r2SCAN+rVV10 predicts that the reaction Si-N + NH3 → Si-NH2 + H-N of one molecule with one Si-N bond in Si₃N₄ in non-crystalline form (one representative bond, d(Si–N) = 1.74 Å, forming ∠Si–N–Si = 109° and 130°, attacked Si bound to 4 N, leaving N to 3 Si) (remark: barely checked against measurements; a learned potential made the glass; probably about 0.2 eV too low, to judge by coupled cluster on molecules; the attacked bond doesn't fully break; a higher saddle may lie on the way) has a transition state energy E_TS (referenced to the free gas and pristine glass) of 2.68 eV.
rev-vdW-DF2//r2SCAN+rVV10 predicts that the reaction Ru(EtCp)2 → C14H17Ru* + H* (by C-H scission; Ru(EtCp)2 = bis(ethylcyclopentadienyl)ruthenium) at a full inhibitor layer of hexanethiol (bound by HexSH → C6H13S* + ½ H2; 5.7 per nm²) on bare Ru(0001) (1.57 nm² cell) (remark: not checked against measurements; a structure isn't fully relaxed; from a constrained structure, not a true saddle; the inhibitors move aside, over an unknown barrier) has a transition-state level, with the zero of energy at the separated reactants of 6.50 eV, a reaction barrier from the adsorbed state of 6.85 eV and an E_TS(inhibited) − E_TS(uninhibited), each at its best site of 8.33 eV.
optB88-vdW//r2SCAN+rVV10 gives the reaction O-H* + MoCl5 → O-MoCl4* + HCl at a full inhibitor layer of butyl(dimethylamino)dimethylsilane (bound by SiMe2(nBu)(NMe2) + H* → SiC6H15* + C2H7N; 2.7 per nm²) on amorphous Al₂O₃ film surface with an areal OH density of 7.2/nm² (1.11 nm² surface unit cell) (remark: not checked against measurements; a higher saddle may lie on the way; from a constrained structure, not a true saddle; one patch of a glass that a learned potential made; the slab has a lower form) a transition-state level, with the zero of energy at the separated reactants of 2.46 eV, a reaction barrier from the adsorbed state of 3.29 eV and an E_TS(inhibited) − E_TS(uninhibited), each at its best site of 3.69 eV.
rev-vdW-DF2//r2SCAN+rVV10 predicts that the reaction O-H* + HfCp(OMe)3 → O-Hf(C5H5)(OMe)2* + MeOH (HfCp(OMe)3 = (cyclopentadienyl)trimethoxohafnium) at a full inhibitor layer of bis(dimethylamino)dimethylsilane (bound by SiMe2(NMe2)2 + H* → SiC4H12N* + C2H7N; 2.1 per nm²), less one molecule per cell, on amorphous SiO₂ film surface with an areal OH density of 4.1/nm² (1.45 nm² surface unit cell) (remark: not checked against measurements; one patch of a glass that a learned potential made; the reference layer relaxed to a lower form; the slab has a lower form) has a transition-state level, with the zero of energy at the separated reactants of -0.41 eV, a reaction barrier from the adsorbed state of 0.38 eV, an E_TS(inhibited) − E_TS(uninhibited), each at its best site of 0.59 eV, a final-state energy with products adsorbed, relative to reactants at infinite separation of -0.67 eV and a reaction energy from the separated reactants to the separated products of -0.40 eV.
r2SCAN+rVV10 gives the reaction HfCp(NMe2)3 → C11H22HfN3* + H* (by C-H scission; HfCp(NMe2)3 = (cyclopentadienyl)tris(dimethylamido)hafnium) at a full inhibitor layer of benzaldehyde (bound by benzaldehyde → C7H5O* + ½ H2; 2.0 per nm²) on bare W(110) (1.48 nm² cell) (remark: not checked against measurements; an unconfirmed saddle) a transition-state level, with the zero of energy at the separated reactants of -0.07 eV, a reaction barrier from the adsorbed state of 0.92 eV and an E_TS(inhibited) − E_TS(uninhibited), each at its best site of 3.14 eV.
rev-vdW-DF2//r2SCAN+rVV10 gives the reaction MoO2Cl2 → MoOCl* + O* + Cl* (in which further bonds part too) on clean Mo(110) surface (1.12 nm² surface unit cell) (remark: r2SCAN+rVV10 missed its lab check on barriers; a higher saddle may lie on the way; a lower path may exist; a structure isn't fully relaxed; other bonds change too) a transition-state level, with the zero of energy at the separated reactants of -4.64 eV and a highest energy barrier from a minimum lying on the path itself of 0.09 eV.
rev-vdW-DF2//r2SCAN+rVV10 gives the reaction [C4H7O2]* + HfCp(NMe2)3 → NMe2* + [C4H7O2]Hf(C5H5)(NMe2)2* (HfCp(NMe2)3 = (cyclopentadienyl)tris(dimethylamido)hafnium) at a full inhibitor layer of butanoic acid (bound by nPrCOOH + OH* → C4H7O2* + H2O; 5.0 per nm²), less one molecule per cell, on amorphous HfO₂ film surface with an areal OH density of 6.7/nm² (1.19 nm² surface unit cell) (remark: not checked against measurements; from a constrained structure, not a true saddle; one patch of a glass that a learned potential made) a transition-state level, with the zero of energy at the separated reactants of 3.55 eV and a reaction barrier from the adsorbed state of 4.35 eV.
rev-vdW-DF2//r2SCAN+rVV10 predicts that the reaction MoO2Cl2 → MoO2Cl* + Cl* at a full inhibitor layer of butyltrihydroxysilane (bound by Si(nBu)(OH)3 → SiC4H11O3* + ½ H2; 5.6 per nm²) on bare (100) face of TiN (1.78 nm² surface unit cell) (remark: not checked against measurements; from a constrained structure, not a true saddle; its electronic state is in doubt) has a transition-state level, with the zero of energy at the separated reactants of 5.46 eV, a reaction barrier from the adsorbed state of 5.78 eV and an E_TS(inhibited) − E_TS(uninhibited), each at its best site of 8.71 eV.
r2SCAN+rVV10 gives the reaction Hf(NMe2)4 → Hf(NMe2)3* + NMe2* (Hf(NMe2)4 = tetrakis(dimethylamido)hafnium) at a full inhibitor layer of butylamine (bound by BuNH2 → C4H10N* + ½ H2; 6.1 per nm²) on clean Cu(111) surface (1.48 nm² surface unit cell) (remark: not checked against measurements; a surface atom is drawn up, over an unknown barrier; from a constrained structure, not a true saddle; its electronic state is in doubt) a transition-state level, with the zero of energy at the separated reactants of 3.51 eV and a reaction barrier from the adsorbed state of 3.98 eV.
rev-vdW-DF2//r2SCAN+rVV10 predicts that the reaction O-H* + SiMe3(NMe2) → O-SiMe3* + HNMe2 (SiMe3(NMe2) = (dimethylamino)trimethylsilane) on Mo native oxide, modeled as a-MoO₃ with 4.1 OH/nm² (1.46 nm² surface unit cell) (remark: r2SCAN+rVV10 missed its lab check on barriers; from a constrained structure, not a true saddle; one patch of a glass that a learned potential made) has a transition-state level, with the zero of energy at the separated reactants of -0.49 eV.